DFT results

Mo2Hf2C3 (space group R3m)
functional: MACE-MPA-0 (machine-learned potential)
lowest optical phonon at the zone centre (negative if imaginary): 80.76 cm⁻¹

Zn5SeTe4 (space group I-4)
functional: Stillinger-Weber (force field)
lowest optical phonon at the zone centre (negative if imaginary): 82.43 cm⁻¹

Al5SiTe4 (space group I4/m)
functional: PET-OMat-S (machine-learned potential)
lowest optical phonon at the zone centre (negative if imaginary): 47.12 cm⁻¹

CdFe2O4 (cadmium ferrite) (space group Imma)
functional: SevenNet-l3i5 (machine-learned potential)
lowest optical phonon at the zone centre (negative if imaginary): 64.77 cm⁻¹

MnFe4Co15 (space group P4/mmm)
functional: MEAM (force field)
lowest optical phonon at the zone centre (negative if imaginary): 65.05 cm⁻¹

Au2AgSn (space group R3m)
functional: SevenNet-0 (machine-learned potential)
lowest optical phonon at the zone centre (negative if imaginary): 39.18 cm⁻¹

WPdNi2Ge2 (space group P4mm)
functional: MACE-MPA-0 (machine-learned potential)
lowest optical phonon at the zone centre (negative if imaginary): 79.59 cm⁻¹

MgAgScSe3 (space group Cm)
functional: PET-OMat-S+D3(BJ) (machine-learned potential)
lowest optical phonon at the zone centre (negative if imaginary): 24.13 cm⁻¹

V3PtN (space group Pm-3m)
functional: r2SCAN meta-GGA
lowest optical phonon at the zone centre (negative if imaginary): 149.5 cm⁻¹

Zr2PdNi3In2 (space group P-4m2)
functional: SevenNet-0 (machine-learned potential)
remark: doubtful: it relaxed to a cell whose proportions differ from the given one's by over 8%
lowest optical phonon at the zone centre (negative if imaginary): -32.01 cm⁻¹

Rh2CuAl3 (space group P4/mmm)
functional: DFT (PBEsol)
lowest optical phonon at the zone centre (negative if imaginary): 113.3 cm⁻¹

Sn3SbO4F3 (space group R3)
functional: SevenNet-l3i5 (machine-learned potential)
lowest optical phonon at the zone centre (negative if imaginary): 55.07 cm⁻¹

Sn2CuIn2 (space group C2/m)
functional: PET-OMat-S (machine-learned potential)
lowest optical phonon at the zone centre (negative if imaginary): 16.27 cm⁻¹

VMnCoGe (space group P4mm)
functional: DFT (PBEsol)
lowest optical phonon at the zone centre (negative if imaginary): 166.0 cm⁻¹

AgAuZnSiTe4 (space group I-4)
functional: PET-MAD-S 1.6 (machine-learned potential)
lowest optical phonon at the zone centre (negative if imaginary): 26.62 cm⁻¹

VCu2Ge (space group I4/mmm)
functional: PET-OMat-S (machine-learned potential)
lowest optical phonon at the zone centre (negative if imaginary): 98.34 cm⁻¹

SrYMg4Co2 (space group Amm2)
functional: MACE-MPA-0 (machine-learned potential)
lowest optical phonon at the zone centre (negative if imaginary): 77.96 cm⁻¹

Ti2W2Cu3 (space group P3m1)
functional: EAM (force field)
lowest optical phonon at the zone centre (negative if imaginary): 92.28 cm⁻¹

C7H9NO6S (space group P-1), at p = 0.5 GPa
functional: r2SCAN+D3(BJ)
lowest optical phonon at the zone centre (negative if imaginary): 53.00 cm⁻¹

CaCd2S3 (space group C2/m)
functional: HSE06 hybrid DFT
lowest optical phonon at the zone centre (negative if imaginary): 66.70 cm⁻¹

La6InSn2 (space group P-62m)
functional: PET-OMat-S (machine-learned potential)
lowest optical phonon at the zone centre (negative if imaginary): 31.89 cm⁻¹

VCu2 (space group Immm)
functional: r2SCAN meta-GGA
lowest optical phonon at the zone centre (negative if imaginary): 131.3 cm⁻¹

MgAgInTe3 (space group Cm)
functional: PET-MAD-S 1.6 (machine-learned potential)
lowest optical phonon at the zone centre (negative if imaginary): 27.76 cm⁻¹

TaCoRu (space group P63/mmc)
functional: HSE06 hybrid DFT
lowest optical phonon at the zone centre (negative if imaginary): 96.88 cm⁻¹

Mg4In2AsPN8 (space group Pm)
functional: PET-OMat-S (machine-learned potential)
lowest optical phonon at the zone centre (negative if imaginary): 100.9 cm⁻¹

LiICl2 (space group P6_3/mmc)
functional: SOGGA11
lowest optical phonon at the zone centre (negative if imaginary): -493.4 cm⁻¹

YHfSb (space group P4/nmm)
functional: DFT (PBEsol)
lowest optical phonon at the zone centre (negative if imaginary): 87.66 cm⁻¹

CO2 (carbon dioxide) (space group P4_2/mnm)
functional: r2SCAN+D3(BJ)
lowest optical phonon at the zone centre (negative if imaginary): 103.0 cm⁻¹

NbPSe (space group P4/nmm)
functional: r2SCAN meta-GGA
lowest optical phonon at the zone centre (negative if imaginary): 64.30 cm⁻¹

AuSnSb (space group F-43m)
functional: DFT (PBEsol)
lowest optical phonon at the zone centre (negative if imaginary): 93.43 cm⁻¹

In3Ga5Se5S3 (space group P3m1)
functional: PET-OMat-S+D3(BJ) (machine-learned potential)
lowest optical phonon at the zone centre (negative if imaginary): 12.70 cm⁻¹

LiScHfCoCu2Al3 (space group Pm)
functional: PET-OMat-S (machine-learned potential)
lowest optical phonon at the zone centre (negative if imaginary): 98.29 cm⁻¹